| crystal | case | theory | remark | result |
|---|---|---|---|---|
| amorphous indium gallium oxide with an atomic In:Ga ratio of 1:5 | Ga atom (neighbours O at 1.82, 1.84 and 1.87 Å; H at 1.58 Å; nearest metal Ga at 3.02 Å; 1.58 Å from the defect) at an O vacancy holding one H (charge +1; as H on metal; the missing O was bonded to 3 Ga; nearest metals Ga at 1.5 Å, Ga at 1.9 Å, Ga at 3.4 Å, Ga at 3.6 Å and Ga at 3.6 Å) | LAK on r2SCAN geometries | such values missed their lab check; a learned potential made the glass; includes a lasting rearrangement of the glass | ⁷¹Ga quadrupole coupling C_Q (eQV_zz/h) -15.6 MHz; EFG asymmetry parameter η 0.64 |
| amorphous indium gallium zinc oxide with an atomic ratio of In:Ga:Zn = 1:4:1 | Ga atom (bonded to 5 O at 1.85 to 2.06 Å), pristine, quenched model 8 | r²SCAN | such values missed their lab check; a learned potential made the glass | ⁷¹Ga quadrupole coupling C_Q (eQV_zz/h) -20.3 MHz; EFG asymmetry parameter η 0.54 |
| amorphous gallium zinc oxide with an atomic Ga:Zn ratio of 5:1 | Ga atom (bonded to 4 O; 2.95 Å from the defect) at interstitial H (charge -1; as H on metal; nearest metals Ga at 1.6 Å, Ga at 1.7 Å, Ga at 2.8 Å, Ga at 3.0 Å and Ga at 3.1 Å) | LAK on r2SCAN geometries | such values missed their lab check; a learned potential made the glass; usually not the lowest form at this charge; the sign means little, as η is near 1 | ⁷¹Ga quadrupole coupling C_Q (eQV_zz/h) -10.1 MHz |
| amorphous Ga2O3 | Ga atom (with a share of the trapped electrons; neighbours O at 1.87, 1.89 and 1.96 Å; nearest metal Ga at 2.49 Å; 1.41 Å from the defect) at an O vacancy (charge 0; the missing O was bonded to 2 Ga; nearest metals Ga at 1.4 Å, Ga at 1.6 Å, Ga at 2.7 Å, Ga at 3.6 Å and Ga at 3.6 Å) | r²SCAN | such values missed their lab check; a learned potential made the glass | ⁷¹Ga quadrupole coupling C_Q (eQV_zz/h) 24.2 MHz; EFG asymmetry parameter η 0.59 |
| amorphous indium gallium oxide with an atomic In:Ga ratio of 1:2 | Ga atom (bonded to 5 O; 3.53 Å from the defect) at an O vacancy holding one H (charge -1; as H on metal; the missing O was bonded to 2 In and 1 Ga; nearest metals In at 1.9 Å, In at 1.9 Å, Ga at 1.9 Å, In at 3.3 Å and Ga at 3.5 Å) | r²SCAN | such values missed their lab check; a learned potential made the glass; metals trap two of the electrons, and in HSE06 such forms are almost never as stable as charge +1; the sign means little, as η is near 1 | ⁷¹Ga quadrupole coupling C_Q (eQV_zz/h) -12.8 MHz; EFG asymmetry parameter η 0.92 |
| amorphous indium gallium oxide with an atomic In:Ga ratio of 2:1 | Ga atom (bonded to 4 O; 3.74 Å from the defect) at interstitial H (charge +1; as a hydroxyl; nearest metals In at 2.6 Å, Ga at 2.6 Å, In at 2.7 Å, In at 2.8 Å and In at 3.5 Å) | LAK on r2SCAN geometries | such values missed their lab check; a learned potential made the glass | ⁷¹Ga quadrupole coupling C_Q (eQV_zz/h) 13.8 MHz |
| amorphous Ga-Zn oxide (Ga:Zn = 2:1) | Ga atom (bonded to 4 O at 1.79 to 1.88 Å) (the higher in coupling of 2 such), defect-free, quenched sample 4 | r²SCAN | such values missed their lab check; a learned potential made the glass | ⁷¹Ga quadrupole coupling C_Q (eQV_zz/h) -15.1 MHz; EFG asymmetry parameter η 0.26 |
| amorphous indium gallium zinc oxide with an atomic ratio of In:Ga:Zn = 2:3:1 | Ga atom (bonded to 5 O; 3.97 Å from the defect) at an O vacancy (charge 0; the missing O was bonded to 2 In and 2 Ga; nearest metals Ga at 1.6 Å, In at 2.0 Å, In at 2.2 Å, Ga at 2.2 Å and Zn at 3.5 Å) | HSE06 on r2SCAN geometries | such values missed their lab check; a learned potential made the glass | ⁷¹Ga quadrupole coupling C_Q (eQV_zz/h) 18.3 MHz |